Computed values

HISS gives the (110) face of Nb2FePd [P4/mmm, no. 123] (film 6.0 angstroms in thickness) (remark: doubtful: it includes the strain energy of another functional's geometry) a surface energy of 2.30 J/m².